Computed values

crystal & space group & system & method & remark & formation energy [eV] \\
\hline
HZn$_2$BO$_4$ & P2$_1$ & neutral V$_{Zn}$ (site 2 of 2), supercell size: 32 atoms, reference: pure elements & r²SCAN & - & 6.63 \\
TiMo$_3$S$_6$Te$_2$ & P1 & neutral V$_{S}$ (site 5 of 6), supercell size: 24 atoms, reference: pure elements & HSE06+D3(BJ) & doubtful: it includes the strain energy of another functional's geometry & 4.20 \\